Calculated properties

CrVSe2Te2 in P-6m2, neutral Te-on-Cr antisite, 24-atom cell
functional: rev-vdW-DF2
mean outward shift of the defect site's first shell of neighbours: 0.214 Å
largest shift of a host atom: 0.216 Å